| compound | symmetry | case | functional | remark | result | experiment |
|---|---|---|---|---|---|---|
| monoclinic ordered Ta0.5Nb2.5CN2 | C2/m | +0.8% biaxial strain in the (010) plane | DFT-r2SCAN | - | density of states within about 0.4 eV of the Fermi level 0.346 states/eV per atom; energy relative to the unstrained cell 2.436 meV/atom; mean in-plane stress, positive in tension 4.445 GPa | - |
| trigonal CNTaV | P31m | - | DFT-PBEsol | - | density of states within about 0.4 eV of the Fermi level 0.606 states/eV per atom | - |
| monoclinic ordered TiSi0.875Ge0.125 | P2/m | +1.2% uniaxial strain along [100] | AM05 | - | density of states within about 0.4 eV of the Fermi level 0.613 states/eV per atom | - |
| tetragonal Fe2MnNi7Pd2 | P4mm | +2% biaxial strain in the (001) plane | DFT-PBEsol | - | density of states within about 0.4 eV of the Fermi level 0.824 states/eV per atom; spin polarisation near the Fermi level -42.62 %; largest spin moment on one atom 3.496 μB; energy relative to the unstrained cell 6.440 meV/atom; mean in-plane stress, positive in tension 4.297 GPa | - |
| TiNb2MoCo8 | P-4m2 | -1% biaxial strain in the (100) plane | DFT-PBE | - | density of states within about 0.4 eV of the Fermi level 1.561 states/eV per atom; spin polarisation near the Fermi level -11.77 %; largest spin moment on one atom 0.539 μB; energy relative to the unstrained cell 3.551 meV/atom; mean in-plane stress, positive in tension -4.258 GPa | - |
| tetragonal Br2O5Ru2Sr3 | I4/mmm | +1.5% biaxial strain in the (001) plane | DFT-PBEsol | - | density of states within about 0.4 eV of the Fermi level 0.642 states/eV per atom; energy relative to the unstrained cell 2.787 meV/atom; mean in-plane stress, positive in tension 1.672 GPa | - |
| monoclinic C2SiTa | Pm | -1.5% uniaxial strain along [001] | DFT-PBE | - | density of states within about 0.4 eV of the Fermi level 0.348 states/eV per atom; energy relative to the unstrained cell 1.781 meV/atom; uniaxial stress, positive in tension -3.134 GPa | - |
| Co6ZrSiGe5 | P-6m2 | - | rev-vdW-DF2 | - | density of states within about 0.4 eV of the Fermi level 0.699 states/eV per atom | - |
| PtSeTe | P3m1 | P3m1 order with 75% unlike pairs | optB88-vdW | - | density of states within about 0.4 eV of the Fermi level 0.352 states/eV per atom | - |
| monoclinic Co4Mn3P4W | Pm | +0.75% biaxial strain in the (100) plane | DFT-PBEsol | - | density of states within about 0.4 eV of the Fermi level 0.591 states/eV per atom; spin polarisation near the Fermi level -10.54 %; largest spin moment on one atom 3.006 μB | - |
| monoclinic Hf5N6Zr | P2/m | +1.12% shear strain between [010] and [001] | DFT-PBEsol | - | density of states within about 0.4 eV of the Fermi level 0.291 states/eV per atom; energy relative to the unstrained cell 0.939 meV/atom; shear stress 2.375 GPa | - |
| tetragonal Hf2RhV | P4/mmm | P4/mmm order with 67% unlike pairs | DFT-PBEsol | - | density of states within about 0.4 eV of the Fermi level 1.050 states/eV per atom; spin polarisation near the Fermi level -26.76 %; largest spin moment on one atom 1.240 μB | - |
| orthorhombic Al6Mn | - | +1.5% biaxial strain in the (001) plane | DFT-PBEsol | - | density of states within about 0.4 eV of the Fermi level 0.348 states/eV per atom | - |
| trigonal ordered In1.5Al1.5N2As | P3m1 | +1.5% biaxial strain in the (0001) plane, other dimensions held | LAK | - | density of states within about 0.4 eV of the Fermi level 0.044 states/eV per atom | - |
| trigonal NbSe8Ti2W | P3m1 | at 6 GPa | PBE+D3(BJ) | - | density of states within about 0.4 eV of the Fermi level 0.442 states/eV per atom | - |
| monoclinic Ag2CuSn | Pm | -0.8% uniaxial strain along [010] | DFT-PBE | - | density of states within about 0.4 eV of the Fermi level 0.258 states/eV per atom; energy relative to the unstrained cell 0.171 meV/atom; uniaxial stress, positive in tension -0.573 GPa | - |
| hexagonal MoN3Nb2 | P-6m2 | +3% uniaxial strain along [1-100] | DFT-r2SCAN | - | density of states within about 0.4 eV of the Fermi level 0.362 states/eV per atom; energy relative to the unstrained cell 13.81 meV/atom; uniaxial stress, positive in tension 13.66 GPa | - |
| tetragonal Fe | I4/mmm | -1% biaxial strain in the (001) plane | DFT-PBEsol | - | density of states within about 0.4 eV of the Fermi level 1.270 states/eV per atom; largest spin moment on one atom 1.273 μB; energy relative to the unstrained cell 3.651 meV/atom; mean in-plane stress, positive in tension -5.706 GPa | unstrained Fe (γ, Fm-3m): ordered moment = 0.7 μB (for Fe, neutron diffraction) |
| rhombohedral HfNbO8Zr2 | R-3m | at 2.5 GPa | AM05 | doubtful | density of states within about 0.4 eV of the Fermi level 0.314 states/eV per atom | - |
| hexagonal CuO | P6_3/mmc | at 4.5 GPa | PBEsol+D3(BJ) | doubtful | density of states within about 0.4 eV of the Fermi level 0.941 states/eV per atom | - |
| rhombohedral Al4C6Nb3 | R-3m | - | DFT (LDA) | - | density of states within about 0.4 eV of the Fermi level 0.262 states/eV per atom | - |
| hexagonal ordered TiW0.5Mo0.5Te4 | P-6m2 | - | r2SCAN+rVV10 | - | density of states within about 0.4 eV of the Fermi level 0.329 states/eV per atom | - |
| trigonal ordered MoS1.25Se0.25Te0.5 | P3m1 | at 3 GPa | DFT (LDA) | doubtful | density of states within about 0.4 eV of the Fermi level 0.102 states/eV per atom | - |
| Ag5In3Sb4 | Pmm2 | -0.8% biaxial strain in the (001) plane | revPBE | - | density of states within about 0.4 eV of the Fermi level 0.369 states/eV per atom | - |
| NbWS3Te | Pm | -0.5% biaxial strain in the (001) plane | PBE+D3(BJ) | doubtful | density of states within about 0.4 eV of the Fermi level 0.514 states/eV per atom | - |
| monoclinic As5Cu3NiSb3 | Pm | - | DFT-PBE | - | density of states within about 0.4 eV of the Fermi level 0.448 states/eV per atom | - |
| tetragonal BiIn2Sb | P4mm | +2.25% biaxial strain in the (001) plane, other dimensions held | DFT-r2SCAN | doubtful | density of states within about 0.4 eV of the Fermi level 0.294 states/eV per atom | - |
| trigonal As6AuGa3In2 | P3m1 | - | DFT-PBE | - | density of states within about 0.4 eV of the Fermi level 0.255 states/eV per atom | - |
| monoclinic Cr2N7Ti5 | C2/m | C2/m order with 33% unlike pairs | DFT-r2SCAN | - | density of states within about 0.4 eV of the Fermi level 0.376 states/eV per atom; spin polarisation near the Fermi level -8.34 %; largest spin moment on one atom 2.480 μB | - |
| monoclinic Hf2O8VW | C2/m | - | DFT-PBE | - | density of states within about 0.4 eV of the Fermi level 0.444 states/eV per atom; spin polarisation near the Fermi level 66.23 %; largest spin moment on one atom 2.104 μB | - |
| rhombohedral Bi10Cu4Sn | R3m | - | DFT (LDA) | doubtful: the cell's symmetry or starting geometry may have kept it from a lower structure | density of states within about 0.4 eV of the Fermi level 0.275 states/eV per atom | - |
| rhombohedral Ir3La | R-3m | at 16 GPa | LAK | - | density of states within about 0.4 eV of the Fermi level 0.777 states/eV per atom | - |